Simulation summary

Q: What does r2SCAN give for K4Zr5O12 (potassium zirconium oxide) (space group P-3m1)?
A: The computed band gap Eg is 3.69 eV.

Task: estimate the r2SCAN+U result for Sr15PbCo8Nb8O48 (space group F-43m).
Answer: E_f -2.74 eV atom⁻¹